Calculated properties

According to DFT (LDA), LaLuSi2O7 (C2) has a calculated widest gap near the Fermi level of 4.566 eV and a calculated gap between filled and empty levels of 4.566 eV. At the HSEsol level, NaLiTaNbO6 (R3, no. 146) shows a calculated widest gap near the Fermi level of 4.662 eV and a calculated gap between filled and empty levels of 4.662 eV. According to HSE06@PBE, the V_Sn^{×} defect in vacancy-ordered double perovskite Cs2SnBr6 (calculated in a cell of 36 atoms) (remark: doubtful: the run may have ended in a false, metastable or unconverged electronic or spin state) has a calculated widest gap near the Fermi level of 1.676 eV, a calculated gap between filled and empty levels of 1.676 eV, a net spin moment of the cell of 4 μB and a largest spin moment on one atom of 0.534 μB. According to hybrid DFT (HSE06), AlIn2GaAs4 (P-42m) has a calculated widest gap near the Fermi level of 1.186 eV and a calculated gap between filled and empty levels of 1.186 eV.